Computed values

WC predicts that a sheet of Re2S3Se (remark: doubtful) has a vacuum work function of 4.55 eV. PBE+rVV10L predicts that a sheet of WReS4 (+2% in-plane uniaxial strain perpendicular to the shortest lattice vector, other dimensions fixed) has a vacuum work function of 4.42 eV.